Simulation summary

gallium(III) nitride, Sc_{Ga}–Fᵢ center by r²SCAN (remark: Sc_Ga–F_i can rearrange into a lower defect; F_i can rearrange into a lower defect) → complex binding energy for Sc_{Ga}[0] + Fᵢ[-1] -> (Sc_{Ga}–Fᵢ)[-1] (positive if bound) 0.72 eV
disilicon dinitride oxide in Cmc2₁, B_{Si}–V_{N} center by HSE06 (remark: B_Si–v_N can rearrange into a lower defect; v_N can rearrange into a lower defect) → complex binding energy for B_{Si}[-1] + V_{N}[+1] -> (B_{Si}–V_{N})[0] (positive if bound) 3.10 eV, complex binding energy for B_{Si}[-1] + V_{N}[-1] -> (B_{Si}–V_{N})[-2] (positive if bound) -0.95 eV